## RbPt$_{2}$S$_{3}$ in No. 166, v$_\text{S}$
r²SCAN with HSE06 band edges results
unpaired electron count at charge +2: 0.00
unpaired electron count at charge +1: 1
unpaired electron count at charge 0: 0.00
unpaired electron count at charge -1: 1

## CuAsO$_{4}$ in No. 12, As$_\text{Cu}$
r²SCAN+rVV10 with HSE06 band edges results
remark: further charges may be stable
unpaired electron count at charge +2: 0.00
unpaired electron count at charge +1: 1
unpaired electron count at charge 0: 0.00

## Ag2GaAlO4 in P-3m1, Ag vacancy
r²SCAN with HSE06 band edges results
unpaired electron count at charge 0: 1
unpaired electron count at charge -1: 0.00

## Li$_{4}$WO$_{5}$ in No. 2, W$_\text{i}$
r²SCAN with HSE06 band edges results
unpaired electron count at charge +6: 0.00
unpaired electron count at charge +5: 1
unpaired electron count at charge +4: 0.00
unpaired electron count at charge +3: 1

## LuBi(BO$_{3}$)$_{2}$ in No. 148, v$_\text{B}$
r²SCAN with HSE06 band edges results
unpaired electron count at charge +3: 2
unpaired electron count at charge +2: 1
unpaired electron count at charge +1: 0.00
unpaired electron count at charge 0: 1
unpaired electron count at charge -1: 0.00
unpaired electron count at charge -3: 0.00

## dzharkenite (FeSe$_{2}$), v$_\text{Fe}$
r²SCAN with HSE06 band edges results
remark: further charges may be stable
unpaired electron count at charge -2: 0.00

## Zr3O3N2 in Cmcm, Nb on Zr's site, site 8f at 0 0.14 0.56
r²SCAN with HSE06 band edges results
remark: further charges may be stable
unpaired electron count at charge +1: 0.00
unpaired electron count at charge 0: 1
unpaired electron count at charge -1: 2
unpaired electron count at charge -3: 0.00

## LaYTe$_{3}$ in No. 63, v$_\text{La}$
r²SCAN+rVV10 with HSE06 band edges results
remark: further charges may be stable
unpaired electron count at charge -1: 0.00
unpaired electron count at charge -2: 1
unpaired electron count at charge -3: 0.00

## Nb$_{2}$P$_{4}$O$_{15}$ in No. 4, F$_\text{O}$, position 2a, x/a = 0.16, y/b = 0.21, z/c = 0.32
r²SCAN with HSE06 band edges results
remark: further charges may be stable
unpaired electron count at charge +1: 0.00
unpaired electron count at charge 0: 1

## GaVO$_{4}$ in No. 63, interstitial vanadium
r²SCAN with HSE06 band edges results
unpaired electron count at charge +5: 0.00
unpaired electron count at charge +4: 1
unpaired electron count at charge +2: 1
unpaired electron count at charge +1: 4
unpaired electron count at charge 0: 5
unpaired electron count at charge -1: 4

## RbDyO$_{2}$ in No. 166, C$_\text{O}$
r²SCAN with HSE06 band edges results
remark: further charges may be stable
unpaired electron count at charge +4: 0.00
unpaired electron count at charge 0: 2
unpaired electron count at charge -1: 1
unpaired electron count at charge -2: 0.00

## stannite Cu2CdSnS4 in I-42m, Cu on Sn's site
r²SCAN with HSE06 band edges results
remark: further charges may be stable
unpaired electron count at charge 0: 1
unpaired electron count at charge -1: 2

## Pb$_{3}$GeO$_{5}$ in No. 4, Tl$_\text{Pb}$, position 2a, x/a = 0.01, y/b = 0, z/c = 0.02
r²SCAN with HSE06 band edges results
unpaired electron count at charge +1: 0.00
unpaired electron count at charge 0: 1
unpaired electron count at charge -1: 0.00

## ordered Mg$_{0.5}$Cd$_{0.5}$Te in No. 26, Cd$_\text{Te}$, position 2a, x/a = 0, y/b = 0.16, z/c = 0.63
r²SCAN+rVV10 with HSE06 band edges results
unpaired electron count at charge +2: 0.00
unpaired electron count at charge +1: 1
unpaired electron count at charge 0: 0.00
unpaired electron count at charge -1: 1

## Mg$_{2}$HgS$_{3}$ in No. 43, Hg$_\text{S}$, at (0.01, 0.42, 0.88) on the 16b Wyckoff position
r²SCAN with HSE06 band edges results
unpaired electron count at charge +2: 0.00
unpaired electron count at charge +1: 1
unpaired electron count at charge 0: 0.00
unpaired electron count at charge -2: 0.00

## Ag$_{2}$Zr(SeO$_{3}$)$_{2}$F$_{2}$ in No. 64, Zr$_\text{Ag}$, crystallographic site 8d, x/a = 0.22, y/b = 0, z/c = 0
r²SCAN with HSE06 band edges results
remark: further charges may be stable
unpaired electron count at charge +3: 0.00
unpaired electron count at charge +2: 1
unpaired electron count at charge +1: 0.00

## MgZnSe2 in R3m, Li on Mg's site
r²SCAN+rVV10 with HSE06 band edges results
remark: further charges may be stable
unpaired electron count at charge 0: 1
unpaired electron count at charge -1: 0.00

## ordered Mg$_{0.75}$Hg$_{0.25}$O in No. 65, O$_\text{i}$
r²SCAN with HSE06 band edges results
remark: further charges may be stable
unpaired electron count at charge 0: 0.00
unpaired electron count at charge -1: 1
unpaired electron count at charge -2: 0.00

## HfSe3 in P21/m, P on Se's site, site 2e at 0.61 0.25 0.83
r²SCAN+rVV10 with HSE06 band edges results
unpaired electron count at charge 0: 1
unpaired electron count at charge -1: 0.00

## Sr3GaN3 in P63/m, Sr on Ga's site
r²SCAN with HSE06 band edges results
unpaired electron count at charge +1: 2
unpaired electron count at charge 0: 1
unpaired electron count at charge -1: 0.00

## MgBeS2 in I-42d, Cl on S's site
r²SCAN with HSE06 band edges results
remark: further charges may be stable
unpaired electron count at charge +1: 0.00
unpaired electron count at charge 0: 1

## Sr$_{3}$(BO$_{3}$)P in No. 194, O$_\text{P}$
r²SCAN with HSE06 band edges results
unpaired electron count at charge +1: 0.00
unpaired electron count at charge 0: 1
unpaired electron count at charge -1: 0.00

## Zn$_{2}$AlO$_{2}$N in No. 36, C$_\text{O}$
r²SCAN with HSE06 band edges results
remark: further charges may be stable
unpaired electron count at charge +4: 0.00
unpaired electron count at charge +3: 1
unpaired electron count at charge 0: 2
unpaired electron count at charge -1: 1
unpaired electron count at charge -2: 0.00

## ferroelectric orthorhombic ZrO$_{2}$, Ni$_\text{i}$
r²SCAN with HSE06 band edges results
remark: further charges may be stable
unpaired electron count at charge +4: 0.00
unpaired electron count at charge +3: 1
unpaired electron count at charge +2: 2
unpaired electron count at charge +1: 1
unpaired electron count at charge 0: 0.00
unpaired electron count at charge -2: 0.00

## La3AgO6 in P2/m, Ag vacancy
r²SCAN with HSE06 band edges results
unpaired electron count at charge +3: 2
unpaired electron count at charge +2: 1
unpaired electron count at charge +1: 0.00
unpaired electron count at charge 0: 1
unpaired electron count at charge -1: 0.00
unpaired electron count at charge -3: 0.00

## cotunnite HfO$_{2}$ in No. 62, C$_\text{O}$, 4c (0.48, 0.25, 0.84)
r²SCAN with HSE06 band edges results
remark: further charges may be stable
unpaired electron count at charge +4: 0.00
unpaired electron count at charge +2: 0.00
unpaired electron count at charge -1: 1
unpaired electron count at charge -2: 0.00

## CrVO4-type InPO4 in Cmcm, O vacancy, site 8f at 0 0.25 0.06
r²SCAN with HSE06 band edges results
remark: further charges may be stable
unpaired electron count at charge +2: 0.00
unpaired electron count at charge +1: 1
unpaired electron count at charge 0: 0.00

## BaSnF6 (barium tin fluoride) in R-3, No. 148, Al_Sn center
r²SCAN with HSE06 band edges results
remark: further charges may be stable
unpaired electron count at charge 0: 1
unpaired electron count at charge -1: 0.00

## YSc5N6 in C2/m, interstitial N
r²SCAN with HSE06 band edges results
remark: further charges may be stable
unpaired electron count at charge +2: 1
unpaired electron count at charge +1: 2
unpaired electron count at charge -1: 0.00

## alpha-ZrI$_{2}$, Te$_\text{I}$, site multiplicity 2, Wyckoff letter e, coordinates 0.95 0.25 0.65
r²SCAN+rVV10 with HSE06 band edges results
unpaired electron count at charge 0: 1
unpaired electron count at charge -1: 0.00

## ferroelectric LiNbO$_{3}$ in No. 161, Ru$_\text{Nb}$
r²SCAN with HSE06 band edges results
remark: further charges may be stable
unpaired electron count at charge +3: 0.00
unpaired electron count at charge +2: 1
unpaired electron count at charge +1: 2
unpaired electron count at charge 0: 3
unpaired electron count at charge -1: 2
unpaired electron count at charge -2: 1

## PbFCl-type SrClF, Cl$_\text{F}$
r²SCAN with HSE06 band edges results
remark: further charges may be stable
unpaired electron count at charge +1: 1
unpaired electron count at charge 0: 0.00